Calculated properties

Q: What does r2SCAN meta-GGA give for YInPt2O7 in Imma?
A: The bulk modulus is 216 GPa.

Q: What does DFT (PBEsol) give for C₄Si in R3m?
A: The volume is 7.5 Å³/atom.

Task: estimate the DFT (PBEsol) result for LaCmBr3Cl3 in P-6 (-3% uniaxial strain along [11-20]).
Answer: magnetic moment 0.88 μB/atom

Q: What does PET-OMAD-S (machine-learned potential) give for TiNb₄ in C2/m?
A: The bulk modulus is 136 GPa.

Q: What does rVV10 give for C₁₄H₉I in Pnma (under 1.5 GPa)?
A: The lowest optical phonon at the zone centre (negative if imaginary) is 21.99 cm⁻¹.

Task: estimate the DD-r²SCANH result for TeSeO₄ in Ima2 (-4.5% isotropic strain within the (100) plane).
Answer: computed band gap 4.37 eV

Task: estimate the optB88-vdW result for Ta₃ReS₆Se₂ in Imm2 (remark: doubtful: it includes the strain energy of another functional's geometry).
Answer: formation energy -1.06 eV/atom

Task: estimate the mTASK result for Sr2ScAuO6 in Fm-3m (at 3 GPa) (remark: doubtful).
Answer: electron effective mass 0.46 m_e